r²SCAN shifted to the HSE06 gap predicts that RbTlZnF6 (P312) has a refractive index at 589 nm (across c) of 1.48 and a refractive index at 589 nm (along c) of 1.45.
r²SCAN+rVV10 shifted to the HSE06 gap gives RbPa2SbS8 (Cm) a refractive index at 589 nm (perpendicular to the ab plane) of 2.71, a refractive index at 589 nm (along a) of 3.63 and a refractive index at 589 nm (along b) of 4.21.
r²SCAN shifted to the HSE06 gap gives Li2Ga2Se3S (C2) a refractive index at 589 nm (along b) of 2.39, a refractive index at 589 nm (at 26° from c) of 2.39 and a refractive index at 589 nm (at 53° from a) of 2.42.
r²SCAN+rVV10 shifted to the HSE06 gap predicts that K3AgSe2 (R-3c) has a refractive index at 589 nm (across c) of 1.93 and a refractive index at 589 nm (along c) of 2.23.